DFT results

Nd4Si3S12 (R3c, No. 161), at 600 K by DFT (r2SCAN) => heat-carrier mean free path (median) 2.4 nm, κ-weighted median phonon speed 1.7 km s⁻¹, median lifetime of heat-carrying phonons 1.6 ps
Sc4N2Se3 (C2/m), at 300 K by DFT (r2SCAN) => heat-carrier mean free path (median) 15 nm, κ-weighted median phonon speed 2.8 km s⁻¹, median lifetime of heat-carrying phonons 6.4 ps
Lu3Au3Sb4 (I-43d, No. 220), at 300 K by DFT (r2SCAN) => heat-carrier mean free path (median) 37 nm, κ-weighted median phonon speed 1.6 km s⁻¹, median lifetime of heat-carrying phonons 20 ps
Ba3CaRu2O9 (P-3m1, No. 164), at 600 K by DFT (r2SCAN) => heat-carrier mean free path (median) 13 nm, κ-weighted median phonon speed 2.8 km s⁻¹, median lifetime of heat-carrying phonons 4.2 ps
AgCrP2Se6 (C2), at 300 K by r2SCAN+rVV10 => heat-carrier mean free path (median) 50 nm, κ-weighted median phonon speed 2.0 km s⁻¹, median lifetime of heat-carrying phonons 18 ps
V2Si2O7 (P-1, No. 2), at 600 K by r2SCAN+U => heat-carrier mean free path (median) 9.6 nm, κ-weighted median phonon speed 4.0 km s⁻¹, median lifetime of heat-carrying phonons 2.1 ps
Ba2CaB2S6 (C2/m, No. 12), at 300 K by DFT (r2SCAN) => heat-carrier mean free path (median) 20 nm, κ-weighted median phonon speed 2.2 km s⁻¹, median lifetime of heat-carrying phonons 7.8 ps
Dy2CuB8O16 (P21/c, No. 14), at 300 K by DFT (r2SCAN) => heat-carrier mean free path (median) 23 nm, κ-weighted median phonon speed 2.8 km s⁻¹, median lifetime of heat-carrying phonons 6.6 ps
MnS2 (P-3m1), at 300 K by r2SCAN+rVV10 => heat-carrier mean free path (median) 72 nm, κ-weighted median phonon speed 3.2 km s⁻¹, median lifetime of heat-carrying phonons 18 ps
ZrPdSn (F-43m, No. 216), at 300 K by DFT (r2SCAN) => heat-carrier mean free path (median) 47 nm, κ-weighted median phonon speed 2.5 km s⁻¹, median lifetime of heat-carrying phonons 17 ps
Co2MnSe4 (C2/m), at 300 K by DFT (r2SCAN) => heat-carrier mean free path (median) 14 nm, κ-weighted median phonon speed 2.2 km s⁻¹, median lifetime of heat-carrying phonons 6.6 ps
CsErCdTe3 (Cmcm, No. 63), at 300 K by r2SCAN+rVV10 => heat-carrier mean free path (median) 16 nm, κ-weighted median phonon speed 1.3 km s⁻¹, median lifetime of heat-carrying phonons 12 ps
BaSbAsO6 (P312, No. 149), at 300 K by DFT (r2SCAN) => heat-carrier mean free path (median) 29 nm, κ-weighted median phonon speed 2.8 km s⁻¹, median lifetime of heat-carrying phonons 11 ps
marcasite-type OsP2 (Pnnm, No. 58), at 300 K by DFT (r2SCAN) => heat-carrier mean free path (median) 170 nm, κ-weighted median phonon speed 3.7 km s⁻¹, median lifetime of heat-carrying phonons 42 ps
CaSc2Se4 (P2/m, No. 10), at 300 K by r2SCAN+rVV10 => heat-carrier mean free path (median) 22 nm, κ-weighted median phonon speed 2.2 km s⁻¹, median lifetime of heat-carrying phonons 11 ps
Ba3CoRu2O9 (P-3m1, No. 164), at 600 K by r2SCAN+U => heat-carrier mean free path (median) 16 nm, κ-weighted median phonon speed 3.0 km s⁻¹, median lifetime of heat-carrying phonons 4.6 ps
stibnite (Sb2S3), at 300 K by r2SCAN+rVV10 => heat-carrier mean free path (median) 13 nm, κ-weighted median phonon speed 1.9 km s⁻¹, median lifetime of heat-carrying phonons 7.0 ps
tysonite LaF3 (P-3c1, No. 165), at 300 K by DFT (r2SCAN) => heat-carrier mean free path (median) 7.1 nm, κ-weighted median phonon speed 2.3 km s⁻¹, median lifetime of heat-carrying phonons 3.2 ps
ZnAlAsSe (R3m, No. 160), at 600 K by DFT (r2SCAN) => heat-carrier mean free path (median) 42 nm, κ-weighted median phonon speed 2.5 km s⁻¹, median lifetime of heat-carrying phonons 17 ps
MgGa2GeN4 (I-42m), at 600 K by DFT (r2SCAN) => heat-carrier mean free path (median) 120 nm, κ-weighted median phonon speed 4.5 km s⁻¹, median lifetime of heat-carrying phonons 25 ps
TiRuIrAl (F-43m, No. 216), at 300 K by DFT (r2SCAN) => heat-carrier mean free path (median) 72 nm, κ-weighted median phonon speed 3.2 km s⁻¹, median lifetime of heat-carrying phonons 23 ps
Ba2LuSbO6 (Fm-3m, No. 225), at 300 K by DFT (r2SCAN) => heat-carrier mean free path (median) 13 nm, κ-weighted median phonon speed 2.8 km s⁻¹, median lifetime of heat-carrying phonons 5.6 ps
B11 TiAu (P4/nmm, No. 129), at 300 K by DFT (r2SCAN) => heat-carrier mean free path (median) 58 nm, κ-weighted median phonon speed 1.9 km s⁻¹, median lifetime of heat-carrying phonons 29 ps
Ba4La2RuSbO12 (C2/m, No. 12), at 300 K by DFT (r2SCAN) => heat-carrier mean free path (median) 2.5 nm, κ-weighted median phonon speed 2.2 km s⁻¹, median lifetime of heat-carrying phonons 1.7 ps
HfTi3O8 (P-1, No. 2), at 300 K by DFT (r2SCAN) => heat-carrier mean free path (median) 12 nm, κ-weighted median phonon speed 3.3 km s⁻¹, median lifetime of heat-carrying phonons 3.6 ps
CaAl2Se2S2 (Cccm, No. 66), at 300 K by DFT (r2SCAN) => heat-carrier mean free path (median) 10 nm, κ-weighted median phonon speed 2.5 km s⁻¹, median lifetime of heat-carrying phonons 4.0 ps
Cu2ZnSiTe2Se2 (Fmm2, No. 42), at 300 K by DFT (r2SCAN) => heat-carrier mean free path (median) 110 nm, κ-weighted median phonon speed 2.1 km s⁻¹, median lifetime of heat-carrying phonons 43 ps
AgBiIn4S8 (R3m, No. 160), at 300 K by DFT (r2SCAN) => heat-carrier mean free path (median) 57 nm, κ-weighted median phonon speed 1.9 km s⁻¹, median lifetime of heat-carrying phonons 22 ps
FeAl(BO3)2 (R-3, No. 148), at 300 K by r2SCAN+U => heat-carrier mean free path (median) 46 nm, κ-weighted median phonon speed 5.0 km s⁻¹, median lifetime of heat-carrying phonons 7.8 ps
Ni2GeO4 (Fd-3m), at 600 K by r2SCAN+U => heat-carrier mean free path (median) 67 nm, κ-weighted median phonon speed 3.8 km s⁻¹, median lifetime of heat-carrying phonons 15 ps
YOS (Cmce), at 300 K by DFT (r2SCAN) => heat-carrier mean free path (median) 9.9 nm, κ-weighted median phonon speed 3.4 km s⁻¹, median lifetime of heat-carrying phonons 3.4 ps
MoFeGe (F-43m, No. 216), at 300 K by DFT (r2SCAN) => heat-carrier mean free path (median) 51 nm, κ-weighted median phonon speed 3.4 km s⁻¹, median lifetime of heat-carrying phonons 12 ps